With LAK on r2SCAN geometries, we obtain for a Ga atom (bonded to 3 O and 1 H; to 4 O without the defect; 1.73 Å from the defect) at an O vacancy holding one H (charge -1; as H on metal; the missing O was bonded to 1 In and 2 Ga; nearest metals Ga at 1.7 Å, Ga at 1.8 Å, In at 2.5 Å, Ga at 3.4 Å and Zn at 3.4 Å) in a-InGaZnO$_4$ model prepared by cooling at 270 K/ps (remark: such values missed their lab check; a learned potential made the glass; metals trap two of the electrons, and in HSE06 such forms are almost never as stable as charge +1; includes a lasting rearrangement of the glass) a C_Q(⁷¹Ga) of 28.6 MHz.